Simulation summary

Q: What does LDA give for InN (space group P63/mmc)?
A: The ΔE relative to the WZ phase is 349.0 meV per atom.

Q: What does PBE give for rock-salt AlN (remark: doubtful: it includes the strain energy of another functional's geometry)?
A: The ΔE relative to the WZ phase is 130.5 meV per atom.